Nb1 S2 Te2 W1 [P-6m2, No. 187], -3.6% biaxial strain parallel to (0001), zero out-of-plane strain by rev-vdW-DF2 -> nearest-neighbor distance averaged over all atoms 2.593 Å, minimum first-shell coordination distance d_min of W 2.719 Å, d_max from W to its first coordination shell 2.719 Å
ordered Ta0.5Nb0.5Co2 [F-43m, No. 216], +2% [001] uniaxial strain, lateral dimensions fixed by PBEsol -> nearest-neighbor distance averaged over all atoms 2.487 Å, minimum first-shell coordination distance d_min of Nb 2.763 Å, d_max from Nb to its first coordination shell 2.900 Å
Nb1 Ti5 [Pmmm, No. 47], +2.4% biaxial strain parallel to (010), zero out-of-plane strain by PBE -> nearest-neighbor distance averaged over all atoms 2.913 Å, minimum first-shell coordination distance d_min of Ti 2.891 Å, d_max from Ti to its first coordination shell 3.123 Å
Os2 Si2 Th1 [I4/mmm, No. 139], +3% [001] uniaxial strain, lateral dimensions fixed by r²SCAN -> nearest-neighbor distance averaged over all atoms 2.585 Å, minimum first-shell coordination distance d_min of Th 3.279 Å, d_max from Th to its first coordination shell 3.675 Å
Al3 Hf3 V2 [P6_3/mcm, No. 193], in the Hf3Nb2Al3 lattice by PBEsol -> nearest-neighbor distance averaged over all atoms 2.756 Å, average V-site bond length (8 nearest neighbors) 2.733 Å
GeSb2Te4 [I-4m2], on the lattice of SnSb2Te4 by PBEsol -> nearest-neighbor distance averaged over all atoms 3.031 Å, average Ge-site bond length (6 nearest neighbors) 3.041 Å
Nb1 O5 V1 [Cm, No. 8], under +2.25% shear between [010] and [100] by r²SCAN -> nearest-neighbor distance averaged over all atoms 1.765 Å, minimum first-shell coordination distance d_min of Nb 1.772 Å, d_max from Nb to its first coordination shell 1.952 Å
Br1 N1 V1 [Cmmm, No. 65], in the NbNBr lattice by PBE -> nearest-neighbor distance averaged over all atoms 2.205 Å, mean first-shell distance at the V site 2.069 Å
Ag2 Ga1 H8 Y1 [I-4, No. 82] by PBEsol (remark: doubtful) -> nearest-neighbor distance averaged over all atoms 1.809 Å, cell parameter a 4.817 Å, lattice constant c 10.34 Å, average Ga-site bond length (4 nearest neighbors) 1.668 Å
K [Im-3m] by PBEsol (remark: doubtful) -> nearest-neighbor distance averaged over all atoms 4.512 Å, cell parameter a 5.209 Å, average K-site bond length (8 nearest neighbors) 4.512 Å; vs measured: a = 5.344 Å
Ge1 Pt2 [Pnma, No. 62], in the Co2Ge lattice by PBEsol -> nearest-neighbor distance averaged over all atoms 2.326 Å, average Pt-site bond length (13 nearest neighbors) 2.559 Å
ordered Cd0.8Hg0.2S [I-4m2, No. 119], under +1.5% shear between [100] and [001] by PBE -> nearest-neighbor distance averaged over all atoms 2.570 Å, minimum first-shell coordination distance d_min of Hg 2.593 Å, d_max from Hg to its first coordination shell 2.594 Å